{"compound": "AlZr3N2", "space_group": "P6_3/mmc", "method": "r2SCAN+rVV10", "density [g/cm³]": 6.14, "energy above competing phases [meV/atom]": 48, "cohesive energy [eV/atom]": 6.71, "states at Fermi level [per eV per atom]": 0.38}
{"compound": "Ba4Ti3O10", "space_group": "Cmce", "method": "r2SCAN+rVV10", "density [g/cm³]": 5.65, "energy above competing phases [meV/atom]": 21, "cohesive energy [eV/atom]": 6.48}
{"compound": "NaCaAlSi2O7", "space_group": "P21", "method": "r²SCAN", "density [g/cm³]": 2.92, "energy above competing phases [meV/atom]": 1, "cohesive energy [eV/atom]": 6.10, "lab value": "NaCaAlSi2O7 (melilite, P-421m): density = 2.912 g/cm³ (calculated from unit cell)"}
{"compound": "VF3", "space_group": "R-3c", "method": "r2SCAN+rVV10", "density [g/cm³]": 3.75, "energy above competing phases [meV/atom]": -127, "cohesive energy [eV/atom]": 5.20, "lab value": "density = 3.363 g/cm³ (292 K), cohesive energy = 5.09 eV per atom (heats of formation)"}